Calculated properties

cubic Y4Ga6Al7 (Im-3m, No. 229)
functional: r²SCAN
electrons per atom (filled shells, Al 3p): 2.0
band centre from the Fermi level (filled shells, Al 3p): -3.79 eV

hexagonal Mn4ZnGeN2 (P-6m2, No. 187)
functional: r²SCAN
electrons per atom (filled shells, Mn 3d): 5.5
band centre from the Fermi level (filled shells, Mn 3d): -3.39 eV
electrons per atom (filled shells, Zn 3d): 10
band centre from the Fermi level (filled shells, Zn 3d): -7.46 eV
electrons per atom (filled shells, Ge 4s): 1.6
band centre from the Fermi level (filled shells, Ge 4s): -9.12 eV

PtSeS (C2/m)
functional: r2SCAN+rVV10
electrons per atom (filled shells, Pt 5d): 8.3
band centre from the valence band top (filled shells, Pt 5d): -4.02 eV
electrons per atom (filled shells, Se 4p): 4.3
band centre from the valence band top (filled shells, Se 4p): -3.22 eV
electrons per atom (filled shells, S 3p): 4.4
band centre from the valence band top (filled shells, S 3p): -3.52 eV

Na2AsS3 (C2/m)
functional: r²SCAN
electrons per atom (filled shells, As 4s): 1.4
band centre from the valence band top (filled shells, As 4s): -12.28 eV
electrons per atom (filled shells, As 4p): 2.8
electrons per atom (filled shells, S 3p): 4.8
band centre from the valence band top (filled shells, S 3p): -1.62 eV

orthorhombic CaNi2Al3 (Cmcm, No. 63)
functional: r²SCAN
electrons per atom (filled shells, Ni 3d): 8.9
band centre from the Fermi level (filled shells, Ni 3d): -2.24 eV
electrons per atom (filled shells, Al 3p): 2.5
band centre from the Fermi level (filled shells, Al 3p): -3.17 eV

orthorhombic PbInI2Cl (Cmcm, No. 63)
functional: r2SCAN+rVV10
electrons per atom (filled shells, Pb 6s): 2.0
band centre from the valence band top (filled shells, Pb 6s): -7.11 eV
electrons per atom (filled shells, Pb 6p): 1.5
electrons per atom (filled shells, In 5s): 2.0
band centre from the valence band top (filled shells, In 5s): -2.41 eV
electrons per atom (filled shells, In 5p): 0.9

monoclinic Zr8ON2 (C2/m, No. 12)
functional: r²SCAN
electrons per atom (filled shells, Zr 4d): 2.9
band centre from the Fermi level (filled shells, Zr 4d): -1.77 eV
electrons per atom (filled shells, O 2p): 4.8
band centre from the Fermi level (filled shells, O 2p): -7.08 eV
electrons per atom (filled shells, N 2p): 4.1
band centre from the Fermi level (filled shells, N 2p): -4.74 eV

rhombohedral MgZnTeSe (R3m, No. 160)
functional: r2SCAN+rVV10
electrons per atom (filled shells, Se 4p): 5.4
band centre from the valence band top (filled shells, Se 4p): -2.61 eV